First-principles data

Crystal & Symmetry & System & lab value & Theory & Remark & Result \\
\hline
TlInSeCl$_{6}$ & I$\bar{4}$ & -2.4% uniaxial strain parallel to [001] & - & G0W0+BSE & - & binding energy of the lowest direct exciton 0.465 eV; refractive index at 589 nm with excitons 2.288 \\
Ba2LaTaO6 & C2/m & - & - & G0W0+BSE & doubtful & binding energy of the lowest direct exciton 0.617 eV; refractive index at 589 nm with excitons 2.143 \\
CaAl$_{2}$Si$_{2}$O$_{8}$ & P$\bar{3}$ & - & CaAl2Si2O8 (anorthite, P-1): refractive index = 1.585 (average) & HSE06+BSE & - & binding energy of the lowest direct exciton 0.965 eV; energy of the lowest bright exciton 5.909 eV; refractive index at 589 nm with excitons 1.676 \\
RaB$_{2}$H$_{6}$ & R3m & - & - & HSE06+BSE & - & binding energy of the lowest direct exciton 1.036 eV; energy of the lowest bright exciton 3.974 eV; refractive index at 589 nm with excitons 1.923 \\
trigonal silver dicyanamide (AgC$_{2}$N$_{3}$) & - & +3% uniaxial strain parallel to [1$\bar{1}$00] & - & HSE06+BSE & - & binding energy of the lowest direct exciton 0.712 eV; energy of the lowest bright exciton 3.868 eV; refractive index at 589 nm with excitons 2.095 \\
GeGa$_{2}$O$_{4}$ & Ama2 & - & - & HSE06+BSE & - & binding energy of the lowest direct exciton 0.692 eV; energy of the lowest bright exciton 4.063 eV; refractive index at 589 nm with excitons 2.091 \\
SrO2 & Cmcm & - & - & HSE06+BSE & - & binding energy of the lowest direct exciton 2.724 eV \\
NaHCl$_{2}$ & Pnnm & - & - & G0W0+BSE & - & binding energy of the lowest direct exciton 1.009 eV; energy of the lowest bright exciton 7.822 eV; refractive index at 589 nm with excitons 1.651 \\
NaSrInF$_{6}$ (sodium strontium indium fluoride) & P312 & P = 5 GPa & - & HSE06+BSE & - & binding energy of the lowest direct exciton 2.106 eV; energy of the lowest bright exciton 5.952 eV; refractive index at 589 nm with excitons 1.524 \\
CaPbTi$_{2}$O$_{6}$ (calcium lead titanium oxide) & Pmm2 & - & - & HSE06+BSE & - & binding energy of the lowest direct exciton 0.443 eV; refractive index at 589 nm with excitons 2.317 \\
NaInCl4 & I-4 & - & - & G0W0+BSE & - & binding energy of the lowest direct exciton 1.879 eV; energy of the lowest bright exciton 5.543 eV; refractive index at 589 nm with excitons 1.578 \\
PbSnO$_{3}$ (lead tin oxide) & R$\bar{3}$ & - & - & G0W0+BSE & - & binding energy of the lowest direct exciton 0.528 eV; energy of the lowest bright exciton 4.412 eV; refractive index at 589 nm with excitons 2.174 \\
alpha-AgAlO$_{2}$ & - & biaxially strained by +0.8% in the (0001) plane & - & HSE06+BSE & - & binding energy of the lowest direct exciton 0.426 eV; energy of the lowest bright exciton 3.910 eV; refractive index at 589 nm with excitons 2.471 \\
BaHfP$_{2}$O$_{8}$ & P$\bar{3}$m1 & biaxially strained by +1.5% in the (0001) plane & - & HSE06+BSE & - & binding energy of the lowest direct exciton 1.008 eV; refractive index at 589 nm with excitons 1.792 \\
CaSb$_{2}$SnO$_{6}$ & R3 & - & - & HSE06+BSE & - & binding energy of the lowest direct exciton 0.558 eV; energy of the lowest bright exciton 3.798 eV; refractive index at 589 nm with excitons 2.284 \\
Zn2F3I & Cm & - & - & HSE06+BSE & - & binding energy of the lowest direct exciton 1.116 eV; energy of the lowest bright exciton 3.217 eV; refractive index at 589 nm with excitons 1.776 \\
zircon-type TiSiO$_{4}$ & - & - & - & G0W0+BSE & - & binding energy of the lowest direct exciton 0.464 eV; energy of the lowest bright exciton 4.590 eV; refractive index at 589 nm with excitons 2.290 \\
BaBeSiO$_{4}$ & Cm & - & - & HSE06+BSE & - & binding energy of the lowest direct exciton 0.707 eV; refractive index at 589 nm with excitons 1.783 \\
NaInTiF$_{6}$ (sodium indium titanium fluoride) & P312 & - & - & G0W0+BSE & - & binding energy of the lowest direct exciton 1.348 eV; energy of the lowest bright exciton 5.170 eV; refractive index at 589 nm with excitons 1.627 \\
K$_{2}$TlPO$_{4}$ & I$\bar{4}$2m & - & - & HSE06+BSE & - & binding energy of the lowest direct exciton 1.217 eV; energy of the lowest bright exciton 3.572 eV; refractive index at 589 nm with excitons 1.951 \\
Fr$_{2}$NaAlF$_{6}$ (francium sodium aluminum fluoride) & Fm$\bar{3}$m & - & - & HSE06+BSE & - & binding energy of the lowest direct exciton 1.134 eV; refractive index at 589 nm with excitons 1.599 \\
CsO$_{4}$I & F$\bar{4}$3m & - & - & HSE06+BSE & - & binding energy of the lowest direct exciton 3.468 eV; energy of the lowest bright exciton 2.676 eV \\
Li6PO5Br & F-43m & on the lattice of Li6PO5Cl & - & HSE06+BSE & - & binding energy of the lowest direct exciton 0.838 eV; energy of the lowest bright exciton 6.282 eV; refractive index at 589 nm with excitons 1.788 \\
HgHfF6 & R-3 & - & - & HSE06+BSE & - & binding energy of the lowest direct exciton 3.146 eV; energy of the lowest bright exciton 5.111 eV; refractive index at 589 nm with excitons 1.533 \\
anatase HfO$_{2}$ & - & +2% uniaxial strain parallel to [001] & unstrained HfO2 (phase not stated): refractive index = 1.95 (infrared) & HSE06+BSE & - & binding energy of the lowest direct exciton 0.593 eV; energy of the lowest bright exciton 5.856 eV; refractive index at 589 nm with excitons 2.070 \\
tetragonal perovskite SrHfO$_{3}$ & - & biaxially strained by +3% in the (001) plane & - & HSE06+BSE & - & binding energy of the lowest direct exciton 0.549 eV; refractive index at 589 nm with excitons 2.125 \\
Sr$_{2}$CuO$_{2}$I & R$\bar{3}$m & - & - & HSE06+BSE & - & binding energy of the lowest direct exciton 1.433 eV; energy of the lowest bright exciton 2.981 eV; refractive index at 589 nm with excitons 2.058 \\
SrSiF$_{6}$ & R$\bar{3}$ & - & - & HSE06+BSE & - & binding energy of the lowest direct exciton 2.005 eV; energy of the lowest bright exciton 8.574 eV; refractive index at 589 nm with excitons 1.459 \\
LiO (lithium oxide) & P4$_{2}$/mnm & - & - & HSE06+BSE & - & binding energy of the lowest direct exciton 3.877 eV; energy of the lowest bright exciton 4.902 eV \\
LiZnPO$_{4}$ & I$\bar{4}$ & uniaxially strained by +1% along [100], zero transverse strain & - & HSE06+BSE & - & binding energy of the lowest direct exciton 1.273 eV; energy of the lowest bright exciton 5.827 eV; refractive index at 589 nm with excitons 1.694 \\
BClBrI & P21/m & - & - & HSE06+BSE & - & binding energy of the lowest direct exciton 2.571 eV; energy of the lowest bright exciton 3.164 eV \\
MgHfSiO$_{5}$ & Cc & - & - & HSE06+BSE & - & binding energy of the lowest direct exciton 0.857 eV; energy of the lowest bright exciton 5.494 eV; refractive index at 589 nm with excitons 1.885 \\